Calculated properties

formula	symmetry	case	functional	result
CuAg2O	C2/m	-	PBEsol+U	computed VBM–CBM gap 0.00 eV
Zr3MnO	Pm-3m	-3% uniaxial strain along [110]	CHGNet 0.3.0 (machine-learned potential)	mean atomic volume 18.1 A^3/atom